Computed values

| Formula | System | Theory | Remark | Hf-177 isotropic HFCC [MHz] | ¹⁷⁷Hf anisotropic hyperfine parameter b (A∥ = a + 2b) [MHz] |
|---|---|---|---|---|---|
| ferroelectric orthorhombic HfO<sub>2</sub> | F–Ti defect pair (F<sub>O</sub>–Ti<sub>Hf</sub>), charge 0, spin 1/2, on the O site with 3 Hf at a mean 2.10 Å, about C1 symmetry, nucleus: Hf with 7 O at 2.04 to 2.23 Å, 3.33 Å from the atom with the most spin | HSE06 | hardly checked against measurements for such a metal; the electron may be partly the host's own; the isotropic part lacks core polarization | 10.5 | -0.24 |